## W(NtBu)2(NMe2)2 adsorbed on bare rutile TiO2(110), coverage 0.65 per nm², reacted: split into WC10H24N3 (on O and Ti) and C2H6N (on Ti), 1 W-N bond opened
ωB97M-V//r2SCAN+rVV10 results
remark: not checked against measurements; depends on the slab's thickness; other products may be lower
reactive adsorption energy from the gas (negative if exothermic): -3.01 eV